Computed values

ScAl$_4$Sb$_5$ [I$\bar{4}$, #82] was studied in LDA, where its volume equals 29.5 Å³/atom.
Sc5YO9 [P3m1] was studied in r2SCAN+rVV10, where its volume equals 11.3 Å³/atom.
Al3B2As5 [I-4m2] was studied in GGA-PBEsol, where its volume equals 18.8 Å³/atom.
Within PET-MAD-S 1.6 (machine-learned potential), AgCu2Sn2 [P-6m2] is found to have a volume of 19.4 Å³/atom.
Within r2SCAN+D3(BJ)-ATM+SOC, CuAuZnGeS4 [I-4] is found to have a volume of 19.5 Å³/atom.
Within HSE, Hf$_3$BC$_3$ [P4/mmm, #123] is found to have a volume of 11.9 Å³/atom.
Ti$_2$SiC [P4/mmm, #123] (-1% uniaxial strain along [100]) was studied in MS1, where its volume equals 13.3 Å³/atom.
Within MACE-MPA-0 (machine-learned potential), GdCuO$_2$ [P6$_3$/mmc, #194] (-1% biaxial strain in the (0001) plane) is found to have a volume of 16.2 Å³/atom.
osmium monoboride [P$\bar{6}$m2, #187] was studied in LDA, where its volume equals 10.0 Å³/atom.
Within r²SCAN, ScMnAsO [P4/nmm] (+0.5% biaxial strain in the (001) plane) is found to have a volume of 15.5 Å³/atom.
SrReF6 [R-3] was studied in GGA-PBEsol, where its volume equals 20.3 Å³/atom.
HfHgS$_2$ [R$\bar{3}$m, #166] was studied in r²SCAN, where its volume equals 27.9 Å³/atom.
HfZrCu$_2$ [P4mm, #99] was studied in WC, where its volume equals 16.7 Å³/atom.
IrRhCuGa [F$\bar{4}$3m, #216] was studied in GGA-PBEsol, where its volume equals 13.1 Å³/atom.
Ba$_2$SrH$_3$O$_3$Br$_3$ [R3, #146] was studied in optB88-vdW, where its volume equals 21.6 Å³/atom.
NaGaIn$_2$F$_6$ [R$\bar{3}$m, #166] was studied in r2SCAN+SOC, where its volume equals 14.8 Å³/atom.